Computed values

Within DFT-r2SCAN, Ca2FeIrO6 [P21/c] is found to have a G of 78 GPa and a modulus of elasticity in tension of 203 GPa.
Within r2SCAN+rVV10, cubic Y₂MgTe₄ [Fd3̄m, cubic] is found to have a G of 15 GPa and a modulus of elasticity in tension of 39 GPa.
tetragonal LiPrP [P4/nmm, tetragonal] was studied in r2SCAN+rVV10, where its G equals 51 GPa and its modulus of elasticity in tension equals 123 GPa.
CaYRuH6 [F-43m] was studied in DFT-r2SCAN, where its G equals 43 GPa and its modulus of elasticity in tension equals 109 GPa.